First-principles data

Li₃Y₃FeGe₂ in P6̄2m by PBE => magnetic moment 0.00 μB/atom
Ca2AuBi in P21/m by r2SCAN => magnetic moment 0.00 μB/atom